When Rb$_7$Si$_2$O$_{10}$N (#146) is calculated with r²SCAN, the density is 3.24 g/cm³, the energy above competing phases is 91 meV/atom and the cohesive energy is 4.28 eV/atom.
We ran r²SCAN on Ru$_2$VB (#64) and found that its density is 9.57 g/cm³, its energy above competing phases is 10 meV/atom, its cohesive energy is 6.31 eV/atom and its states at Fermi level is 0.30 per eV per atom.
When the (114) surface of Nb2Tc (I4/mmm) is calculated with r²SCAN, the work function is 3.76 eV.
When RaCN$_2$ (#140) is calculated with HSE06, the calculated band gap is 3.92 eV.
When NbYF$_6$ (#12) is calculated with r²SCAN, the volume is 15.3 Å³ per atom.
When TiAl$_4$MgY$_2$O$_{12}$ (#6) is calculated with r²SCAN, the calculated band gap is 3.15 eV.
We ran r²SCAN+rVV10 on InLaSe$_3$ (#63) and found that its volume is 25.8 Å³ per atom.
When AgRh$_7$Fe$_8$ (#221) is calculated with r²SCAN, the shear modulus is 67 GPa and the Young's modulus is 182 GPa.
We ran HSE06 on SnFe$_2$CdAg$_4$O$_8$ (#12) and found that its volume is 13.7 Å³ per atom.
We ran r²SCAN+U on Fe$_{18}$Cd$_5$O$_{32}$ (#160) and found that its formation energy is -1.58 eV per atom.
When Cr$_2$CdS$_3$ (#9) is calculated with HSE06, the calculated least direct gap is 0.76 eV.
We ran r²SCAN on Nb$_5$Mg$_3$Ca (#51) and found that its net magnetic moment is 0.00 μB per atom.
When CrZnCuLiO$_4$ (#10) is calculated with r²SCAN+U (remark: the magnetic order is undecided), the net magnetic moment is 0.25 μB per atom.
We ran r²SCAN+rVV10 on IrWSe5 (P21/m) and found that its formation energy is -0.29 eV per atom.
When HgAgTlTe$_2$ (#26) is calculated with r²SCAN+rVV10, the density is 8.54 g/cm³, the energy above competing phases is 33 meV/atom and the cohesive energy is 2.43 eV/atom.
When Cu3GaO6 (R-3m) is calculated with r²SCAN, the volume is 13.0 Å³ per atom.
When ReZrN$_2$ (#62) is calculated with PBEsol, the shear modulus is 157.9 GPa and the Young's modulus is 405 GPa.
When Ga$_2$Fe$_3$Ti (#164) is calculated with r²SCAN, the formation energy is -0.15 eV per atom.
When Pr2Cd3Sb4 (Pc) is calculated with r²SCAN+rVV10, the formation energy is -0.67 eV per atom.
We ran r²SCAN, quasi-harmonic to first order on OsZr$_3$B$_4$ (#47) and found that its mean linear thermal expansion at 300 K by r2SCAN is 5.6 10⁻⁶/K, its mean linear thermal expansion from 300 to 1000 K by r2SCAN is 6.9 10⁻⁶/K, its mean Grüneisen parameter at 300 K by r2SCAN is 1.54 and its thermal pressure coefficient at 300 K by r2SCAN is 3.89 MPa/K.
We ran HSE06 on BeZnSiO$_4$ (#24) and found that its net magnetic moment is 0.00 μB per atom.
When PtWTi$_2$ (#225) is calculated with r²SCAN, the net magnetic moment is 0.00 μB per atom.
We ran r²SCAN on Mn$_3$MgLiSi$_8$B$_{48}$ (#6) and found that its bulk modulus is 175 GPa.
We ran r²SCAN on a (100)-oriented Ni$_8$Fe$_{12}$Mg$_3$B$_6$ surface (#225) and found that its work function is 3.94 eV.